Crystal	Symmetry	Method	Calculated minimum direct energy gap [eV]	Calculated energy gap including spin-orbit interaction [eV]
TlAgPbCl4	P21/m	r²SCAN+rVV10	3.32	2.72